DFT results

compound	symmetry	system	functional	remark	electronic density of states near the Fermi level (within about 0.4 eV) [states/eV per atom]
Mo2Al	P-3m1, trigonal	neutral aluminum antisite on the molybdenum site, 27 atoms/cell	PBEsol	-	0.495
CaCu2Ga3	P6/mmm, hexagonal	gold incorporated on the copper sublattice, 1 in every 12 substituted	HSE06	-	0.215
Pd2Au3In3	P31m, trigonal	nickel incorporated on the gold sublattice, 1 in every 9 substituted	PBEsol	-	0.281
δ-Ni2Si	-	copper incorporated on the nickel sublattice (site 1 of 2), 1 in every 16 substituted	PBEsol	-	0.417
La3RhAl3Sn2	P31m, trigonal	-	r2SCAN	-	0.433
Mg2Sc2Au3Zn	P-4m2, tetragonal	lead incorporated on the magnesium sublattice, 1 in every 8 substituted	r2SCAN+SOC	-	0.436
Pt2Bi3Te	P-3, trigonal	bromine incorporated on the tellurium sublattice, 1 in every 6 substituted	BEEF-vdW	-	0.496
Pd5Ag2CuAuSn3	Cm, monoclinic	-	HSE06	-	0.294
La3Sn4Bi	I4/mcm, tetragonal	lead incorporated on the tin sublattice, 1 in every 16 substituted	optPBE-vdW	-	0.599
Ta5Mo	P4/mmm, tetragonal	-	PBEsol	-	1.126
Ca2N	R-3m, rhombohedral	carbon incorporated on the nitrogen sublattice, 1 in every 16 substituted	PBEsol	-	0.336
Y8InSn5	I-4, tetragonal	neutral yttrium interstitial, 28 atoms/cell	optB86b-vdW	doubtful: the average over energy may be far from the value at the Fermi level itself, and can even change the other way	0.659
Cu11Al	P-62m	-	r2SCAN	-	0.297
Hf4ZrC4	I4/m, tetragonal	-	r2SCAN	-	0.260
A15 Ti3Ir	-	-	LDA	-	1.372
LuNi4Cd	F-43m, cubic	neutral nickel antisite on the cadmium site, 24 atoms/cell	r2SCAN+rVV10	-	0.996